DFT results

At the PET-OMAD-S (machine-learned potential) level, the (001) surface of Sc2GeTe4 (space group P-1) (19.2 Å film) shows a specific surface energy of 0.90 J m⁻². According to HSE06 hybrid DFT, the In5P3As2 (100) surface (space group C2) (14.1 Å thick film) (remark: doubtful: it includes the strain energy of another functional's geometry) has a specific surface energy of 0.89 J m⁻². At the r2SCAN+SOC level, the TaAs (10-10) surface (space group P63/mmc) (8.7 Å thick film) (remark: doubtful: it includes the strain energy of another functional's geometry) shows a specific surface energy of 1.57 J m⁻². According to mBEEF, the (11-20) surface of SrIrCuZn (space group R3m) (8.6 Å film) (remark: doubtful: it includes the strain energy of another functional's geometry) has a specific surface energy of 1.06 J m⁻². According to r2SCAN meta-GGA, the (110) surface of ScCo (space group Pm-3m) (8.7 Å film) has a specific surface energy of 1.83 J m⁻². According to HSE06 hybrid DFT, the Rb2TlBr3 (001) surface (space group Immm) (14.3 Å thick film) has a specific surface energy of 0.18 J m⁻². At the DFT (PBEsol) level, the ZnInSn (110) surface (space group F-43m) (18.6 Å thick film) shows a specific surface energy of 0.53 J m⁻². At the PET-MAD-S 1.6 (machine-learned potential) level, the (110) surface of Ta5W4Pd (space group P4/mmm) (9.1 Å film) shows a specific surface energy of 2.85 J m⁻². At the HISS level, the (11-20) surface of YAgAl4Ge2 (space group R-3m) (10.5 Å film) (remark: doubtful: it includes the strain energy of another functional's geometry) shows a specific surface energy of 1.10 J m⁻². According to r2SCAN meta-GGA, the CsHgInCl6 (11-20) surface (space group P312) (6.8 Å thick film) has a specific surface energy of 0.10 J m⁻². At the r2SCAN+D3(BJ)-ATM+SOC level, the Mg3WN3 (001) surface (space group Cmcm) (11.1 Å thick film) shows a specific surface energy of 1.31 J m⁻². According to DFT (PBEsol), the Ru3Ir3Co (11-20) surface (space group R3m) (4.0 Å thick film) has a specific surface energy of 3.22 J m⁻². At the HSE06 hybrid DFT level, the Cd3Se2Te (010) surface (space group Imm2) (6.6 Å thick film) shows a specific surface energy of 0.33 J m⁻². According to r2SCAN meta-GGA, the VPd (100) surface (space group P4/nmm) (13.8 Å thick film) (remark: doubtful: a missing or small moment may come from starting with too little spin, or none) has a specific surface energy of 2.22 J m⁻². At the HSE06 hybrid DFT level, the (001) surface of CsAuSe2S (space group C2/c) (3.5 Å film) shows a specific surface energy of 0.07 J m⁻². According to PET-MAD-S 1.6 (machine-learned potential), the (110) surface of Sc2HfIr3 (space group P4/mmm) (8.8 Å film) has a specific surface energy of 2.04 J m⁻².